First-principles data

Ga2NP in P3m1 was studied in MACE-MPA-0 (machine-learned potential), where its C44 equals 41.19 GPa.

Within vdW-DF-cx, Si4C3Ge in P3m1, no. 156 is found to have a formation enthalpy of 0.05 eV/atom.

HfZn3 in Pm-3m, no. 221 was studied in PET-OMAD-S (machine-learned potential), where its longitudinal sound speed in the polycrystalline material equals 3.816 km s⁻¹, its transverse sound velocity v_t of the polycrystalline aggregate equals 2.281 km s⁻¹ and its Debye temperature from elastic wave velocities equals 299.2 K.

ordered YIn0.5Ga0.5O3 in P-6m2, no. 187 was studied in PBE, where its V/N equals 13.7 Å³/atom.

PbSi3O8 in Cmmm, no. 65 was studied in PBE, where its V/N equals 9.5 Å³/atom.

Within PBE, AlB2-type YB2 in P6/mmm (+2.4% biaxial strain in the (0001) plane) (remark: without LO-TO splitting) is found to have a top zone-centre optical mode of 584 1/cm.

Sc3In2AlN6 in C2/m, no. 12 (-0.8% (001) biaxial strain) was studied in PBEsol, where its longest N bond length in the first coordination shell equals 2.361 Å and its out-of-plane strain ε_⊥ for the (001) orientation equals 0.590 %.

MnFe2Pt2Pd7 in Pmm2, no. 25 was studied in PBEsol, where its magnetic moment equals 1.10 μ_B/atom.